{"compound": "Si0.5Ge0.5(100)-(2 × 1) with singly H-capped dimer atoms and 6.5 × 10¹⁴ cm⁻² of H replaced by Cl", "system": "recoil ejection of GeCl from the surface, outward momentum normal to the surface imparted to the entire GeCl moiety, attached via 3 Ge–Si bonds with its Ge lying 2.09 Å beneath the topmost atom, 1.22 nm² simulation cell, 0 K", "method": "r2SCAN molecular dynamics", "remark": "not checked against measurements", "estimated outward translational kinetic energy of emitted GeCl far from the surface, given a recoil of 7.902 eV [eV]": 0.06}